- Cd5S4Te (R3m): PBE atomic volume 28.3 A^3/atom
- Hf₃Nb₄C₃N₄ (Cm, No. 8), -0.5% uniaxial strain along [010]: r²SCAN calculated energy band gap 0.00 eV
- wurtzite AlP: HSE03 calculated energy band gap 2.50 eV [experiment: AlP (F-43m): band gap 2.45 eV (300 K, indirect)]
- ordered AlP₀.₅As₀.₅ (P4̄m2, No. 115): GW (G0W0 from PBEsol) calculated energy band gap 2.04 eV
- SrSnO₃ (Imma, No. 74), +0.75% biaxial strain in the (001) plane: PBE maximum first-shell Sn–neighbour separation r_max 2.097 Å, ε⊥ (normal to the (001) plane) -0.492 %
- Mn₂NiNbO₆ (R3, No. 146): PBEsol (remark: not the ground state) density ρ 5.771 g/cc, mean nearest-neighbour (NN) spacing 1.952 Å, lattice parameter a 5.014 Å, lattice constant c 14.17 Å, avg. NN distance at the Ni site (6 neighbors) 2.090 Å
- RuNiGa2 (P4/mmm): LDA atomic volume 12.4 A^3/atom
- SbSe₃ (P4/mmm, No. 123): PBE+D3(BJ) atomic volume 23.6 A^3/atom